substitutional germanium on an tungsten site in a-Ni₅₅W₄₅, unweighted average over sites by DFT-r2SCAN (remark: a learned potential made the glass) => Bader charge on the Ge atom -0.24 e, Bader atomic volume of Ge 14.2 Å^3, Ge magnetic moment 0 μ_B, minimum interatomic distance to Ge 2.37 Å
layer of atomic O on the Si/Ti-terminated C54-TiSi2(131) surface, axes a < b < c, 9.5 O atoms/nm² by rev-vdW-DF2 (remark: this method missed its lab check on pure metals) => per-O average adsorption energy relative to gaseous H₂O minus gaseous H₂, negative if exothermic -1.57 eV
amorphous In-Zn-O with In:Zn = 1:2, O atom (bonded to 1 In and 3 Zn; 3.35 Å from the defect) at interstitial H (charge +1; as a hydroxyl; nearest metals Zn at 2.4 Å, Zn at 2.4 Å, Zn at 2.5 Å, Zn at 2.6 Å and In at 2.8 Å) by HSE06 on r²SCAN geometries (remark: such values missed their lab check; a learned potential made the glass; the sign means little, as η is near 1) => oxygen-17 quadrupolar coupling C_Q -2.24 MHz
RhSi (Pnma, No. 62), vacancy-mediated migration of Cu, Si sublattice, paired with V_Si, lattice parameters b < a < c by optB86b-vdW on r²SCAN geometries (remark: not checked against measurements; activation energies built on it missed their lab check) => diffusion barrier along [010] 0.50 eV, upper limit on the migration energy for diffusion in all three dimensions 1.63 eV, energy of the highest solute–vacancy exchange transition state above the lowest-energy solute–vacancy pair 0.37 eV
wurtzite AlN (P63mc), C on N's site next to Mg on Al's site, charge -1, spin 1/2, about C3v symmetry, nucleus: Al with 4 N at 1.90 to 1.93 Å, 2.82 Å from the atom with the most spin by DFT-HSE06 (remark: the isotropic part lacks core polarization) => ²⁷Al Fermi contact coupling A_iso -3.31 MHz, b(²⁷Al) = (A_∥ − A_iso)/2 0.50 MHz
SiH2 adsorbed on Si-terminated IrSi(011) (axes b < a < c) precovered with 15.3 Si per nm², 1.57 nm² cell by r²SCAN+rVV10//rev-vdW-DF2 (remark: the same calculation in rev-vdW-DF2 missed its lab check on clean surfaces; the surface itself rearranges; the layer is metastable) => formation energy with SiH₄(g) and H₂(g) as reference states -0.85 eV
dissociation of adsorbed CH₂CH₂NCH₂ into adsorbed C₂H₄ and CH₂N on the Al-terminated Ni₂Al₃(101̄1) surface by r²SCAN+rVV10//rev-vdW-DF2 (remark: not checked against measurements) => reaction energy E_rxn, non-interacting separate adsorbates -0.89 eV
(110) MgF₂ surface, reaction Mg(dmae)* + F* + Hdmae(g) → Mg(dmae)2* + HF(g) (dmae = 2-dimethylaminoethoxide) at a top Mg atom (originally bonded to 5 F), 1.58 nm^2 surface supercell by rev-vdW-DF2//r²SCAN+rVV10 (remark: not checked against measurements; a state may be metastable) => reaction energy of the ligand's uptake 0.32 eV
a Ga vacancy near the interface of Al2O3 on Ga-terminated GaAs(001), 3.2 Å into the GaAs from interface 1, the upper cation-terminated (001) face of GaAs against Al2O3, at a site bonded to 4 As by DFT-r2SCAN (remark: one site in one model; shallow levels aren't counted; includes a wider rearrangement of the stack; the defect moves or rebonds away from this site) => preferred charge state in the p-type limit (Fermi level at the GaAs VBM) 3 e, favored charge state under n-type-limit conditions, E_F = E_C of GaAs -3 e
gas-phase dissociative ionization e⁻ + Al(CH2tBu)Cl2 → Al(CH2tBu)Cl⁺ + Cl + 2 e⁻ by CCSD(T)//ωB97X-D3(BJ) (remark: not checked against measurements) => 0 K thermochemical threshold energy 11.51 eV
rearranged form of amorphous Al2O3 with OH, recoil ejection of H from the surface, kick along the outward normal to the H atom, which has 1 H-O bond to the surface and is outermost, 1.11 nm² cell at 0 K, one trajectory after a recoil of 6.896 eV by r²SCAN molecular dynamics (remark: a learned potential made the glass) => maximum attractive force on the departing H atom 5.35 eV/Å, upward displacement of the H atom at maximum force 0.79 Å, exit angle relative to the surface normal as the hydrogen breaks free 68 °, lateral kinetic energy of the H atom as it clears the surface 1.02 eV, slab kinetic energy as the H atom clears the surface 0.15 eV, maximum substrate atom displacement at the moment of H escape 0.23 Å
monoclinic Ga₂O₃, Ca substituting for Ga adjacent to a Ga vacancy defect, Ga sites with 4 O ligands, mean bond length 1.84 Å, and 6 O ligands, mean bond length 2.00 Å, net spin moment 2 μB when the charge is 0 and 1 μB when it is -1 by DFT-r2SCAN (remark: the same atoms are lower as another defect; the spin is unsure; such energies were too low in their lab check) => vertical emission energy for radiative capture of an electron by the defect in charge state 0 1.09 eV, vertical photoionization energy for electron emission from charge state -1 2.85 eV